Calculations on a neutral Y-on-Cu antisite in YCr4Cu3O12 (Im-3) (40-atom cell, from the pure elements) with PBEsol yield a formation enthalpy of -6.1 eV.
Calculations on neutral interstitial Se (Se_i) in PtSSe (P3m1) (relative to the pure elements, supercell of 36 atoms) with LDA (remark: doubtful: it includes the strain energy of another functional's geometry) yield a formation enthalpy of 1.1 eV.
Calculations on a neutral Ni-on-P antisite (Ni_P) in Ni2PO5 (Fddd) (relative to the pure elements, supercell of 32 atoms) with r²SCAN yield a formation enthalpy of 7.6 eV.
With LDA, we obtain for a neutral Al-site vacancy (V_Al) (site 4 of 6) in Ta2NbNi3Al6 (Cm) (relative to the pure elements, supercell of 36 atoms) (remark: doubtful: it includes the strain energy of another functional's geometry) a formation enthalpy of 2.8 eV.
With r2SCAN+SOC, we obtain for a neutral La-site vacancy (V_La) in LaCuCdAs2 (P3m1) (relative to the pure elements, supercell of 45 atoms) (remark: doubtful: it includes the strain energy of another functional's geometry) a formation enthalpy of 5.5 eV.
With AM05, we obtain for neutral interstitial Sn (Sn_i) in Sn2Ge13Si (Cm) (relative to the pure elements, supercell of 32 atoms) (remark: doubtful: it includes the strain energy of another functional's geometry) a formation enthalpy of 3.4 eV.
With HSE06, we obtain for a neutral Ru-on-Mn antisite (site 2 of 4) in NbMn8Ru3 (P3m1) (36-atom cell, from the pure elements) (remark: doubtful: it includes the strain energy of another functional's geometry) a formation enthalpy of -1.6 eV.
Calculations on a neutral Ga-on-Al antisite (site 3 of 3) in Ba2Ga3Al4Ge (P-4m2) (40-atom cell, from the pure elements) with BEEF-vdW (remark: doubtful: it includes the strain energy of another functional's geometry) yield a formation enthalpy of -0.2 eV.
With MS1, we obtain for a neutral Se-on-Te antisite (Se_Te) (site 5 of 6) in Zn7SeTe6 (R3m) (relative to the pure elements, supercell of 42 atoms) (remark: doubtful: it includes the strain energy of another functional's geometry) a formation enthalpy of -0.4 eV.
With r²SCAN, we obtain for a neutral C-on-N antisite (C_N) (site 1 of 3) in ZrNb3CN3 (P3m1) (relative to the pure elements, supercell of 32 atoms) a formation enthalpy of 1.4 eV.
Calculations on a neutral Ga-on-Mn antisite (Ga_Mn) in MnAu2Ga (Pmmm) (relative to the pure elements, supercell of 32 atoms) with PBEsol yield a formation enthalpy of -0.1 eV.
Calculations on a neutral Pt-site vacancy (V_Pt) (site 2 of 2) in Y4RuPt3 (P4/mmm) (relative to the pure elements, supercell of 32 atoms) with r²SCAN yield a formation enthalpy of 2.4 eV.
Calculations on a neutral Mn-site vacancy (V_Mn) (site 2 of 2) in Mn2FeTaO6 (R3) (relative to the pure elements, supercell of 40 atoms) with MS-B86bl (remark: doubtful: it includes the strain energy of another functional's geometry) yield a formation enthalpy of 1.6 eV.
Calculations on a neutral N-site vacancy (V_N) in Ta2WN3 (P3) (relative to the pure elements, supercell of 36 atoms) with r²SCAN (remark: doubtful) yield a formation enthalpy of 1.5 eV.
With rVV10+SOC, we obtain for a neutral Hf vacancy in HfPd5Zn (P4/mmm) (28-atom cell, from the pure elements) (remark: doubtful: it includes the strain energy of another functional's geometry) a formation enthalpy of 4.9 eV.
Calculations on a neutral Y-on-Pd antisite (Y_Pd) (site 3 of 4) in YNb2Pd9 (I4/mmm) (relative to the pure elements, supercell of 24 atoms) with HSE06 (remark: doubtful: it includes the strain energy of another functional's geometry) yield a formation enthalpy of 1.4 eV.
With r²SCAN, we obtain for a neutral Ni-site vacancy (V_Ni) in PdNi2S4 (I41/amd) (relative to the pure elements, supercell of 28 atoms) a formation enthalpy of 2.9 eV.
Calculations on a neutral Au-on-Ag antisite (Au_Ag) in Pd2AuAgSn4 (P2/m) (relative to the pure elements, supercell of 32 atoms) with PBEsol yield a formation enthalpy of -0.4 eV.
With PET-OMat-S (machine-learned potential), we obtain for a neutral Sr-site vacancy (V_Sr) (12-fold site) in Sr2Pd5P2 (P4/mmm) (relative to the pure elements, supercell of 36 atoms) a formation enthalpy of 2.2 eV.
Calculations on a neutral Ti-on-Sn antisite (Ti_Sn) in Zr2TiSn (P4/mmm) (relative to the pure elements, supercell of 32 atoms) with HSE06 (remark: doubtful: it includes the strain energy of another functional's geometry) yield a formation enthalpy of 1.5 eV.
Calculations on a neutral Ge-site vacancy (V_Ge) in GeSiC2 (R3m) (relative to the pure elements, supercell of 28 atoms) with MACE-MPA-0+D3(BJ) (machine-learned potential) yield a formation enthalpy of 3.2 eV.
Calculations on a neutral Sn vacancy in Zr3Nb2Sn3 (P63/mcm) (32-atom cell, from the pure elements) with PBEsol yield a formation enthalpy of 3.9 eV.
Calculations on a neutral K-site vacancy (V_K) (site 1 of 2) in alpha-K2ZnBr4 (relative to the pure elements, supercell of 28 atoms) with r²SCAN yield a formation enthalpy of 5.1 eV.
Calculations on a neutral Ti-site vacancy (V_Ti) (next to 8 Al and 4 Ti) in Ti5TaAl6 (Cmmm) (relative to the pure elements, supercell of 36 atoms) with r²SCAN yield a formation enthalpy of 2.1 eV.
With PBEsol, we obtain for a neutral Ca-on-Sr antisite in Sr3Ca3As4P2 (P-62m) (36-atom cell, from the pure elements) a formation enthalpy of 0.0 eV.
Calculations on a neutral O-site vacancy (V_O) (next to 3 Cd and 1 Sn) in CdSnO2 (P1) (relative to the pure elements, supercell of 24 atoms) with LAK (remark: doubtful: it includes the strain energy of another functional's geometry) yield a formation enthalpy of 3.8 eV.
With r²SCAN, we obtain for a neutral Cd-site vacancy (V_Cd) (site 4 of 4) in Cd4ZnTe5 (Cm) (relative to the pure elements, supercell of 30 atoms) (remark: doubtful) a formation enthalpy of 2.8 eV.
Calculations on a neutral Mg interstitial in MgZnO2 (Pmc21) (32-atom cell, from the pure elements) with SevenNet-0 (machine-learned potential) yield a formation enthalpy of 1.8 eV.
With r2SCAN+D3(BJ), we obtain for a neutral O-site vacancy (V_O) in Cs5CuO2Te (P4/mmm) (relative to the pure elements, supercell of 36 atoms) a formation enthalpy of 4.7 eV.
With SevenNet-l3i5 (machine-learned potential), we obtain for a neutral Ga-on-In antisite (Ga_In) (site 5 of 6) in ScIn6GaN8 (Pm) (relative to the pure elements, supercell of 32 atoms) a formation enthalpy of -0.8 eV.
Calculations on a neutral Sb vacancy in CdSb2O6 (P-31m) (27-atom cell, from the pure elements) with PBEsol yield a formation enthalpy of 12.8 eV.
Calculations on a neutral Pd-on-Ge antisite (Pd_Ge) (next to 2 Ge, 2 Pd and 4 Pt) in Pt7PdGe3Si5 (Pm) (relative to the pure elements, supercell of 32 atoms) with MACE-MPA-0 (machine-learned potential) yield a formation enthalpy of 0.4 eV.